Calculated properties

Calculations on InGa5N6 in Cm (+2% biaxial strain in the (001) plane, other dimensions held) with PET-OMat-S (machine-learned potential) yield a strain energy of 10.82 meV/atom and a half-trace of the in-plane stress tensor (compression negative) of 6.741 GPa. Calculations on In5GaSe5S in P3m1 (+1.5% uniaxial strain along [1-100]) with PBE+D3(BJ) yield a strain energy of 1.108 meV/atom and a longitudinal stress in uniaxial tension (+) or compression (−) of 0.852 GPa. Calculations on Sn2LaKO6 in P4/mmm, tetragonal (+2.4% (001) biaxial strain, out-of-plane dimension fixed) with DFT (r2SCAN) yield a strain energy of 16.70 meV/atom and a half-trace of the in-plane stress tensor (compression negative) of 8.225 GPa. Calculations on B2 MnNi (-1% biaxial strain parallel to (001)) with MEAM (force field) yield a strain energy of -4.615 meV/atom and a half-trace of the in-plane stress tensor (compression negative) of 7.390 GPa. Calculations on ZrPtS4 in P2/m (+3% uniaxial strain along [010]) with vdW-DF-C09 (remark: doubtful: it includes the strain energy of another functional's geometry) yield a strain energy of 8.416 meV/atom. With PET-OMAD-S (machine-learned potential), we obtain for a nanosheet of ordered Ge2PBr0.5Cl0.5 (uniaxial ΔL/L0 = +3% along the in-plane direction orthogonal to a shortest lattice vector) a strain energy of 1.792 meV/atom and an in-plane uniaxial stress (+ tensile, − compressive) of 0.975 N/m. With MACE-MPA-0 (machine-learned potential), we obtain for NbTi2Zr4N7 in R-3m, rhombohedral (+1% (0001) biaxial strain, out-of-plane dimension fixed) a strain energy of 4.006 meV/atom and a half-trace of the in-plane stress tensor (compression negative) of 5.551 GPa. With DFT (r2SCAN), we obtain for a nanosheet of ordered Hf0.5Ti0.5STe0.25Se0.75 (-0.75% uniaxial strain along the shortest lattice vector) a strain energy of 0.532 meV/atom and an in-plane uniaxial stress (+ tensile, − compressive) of -0.525 N/m.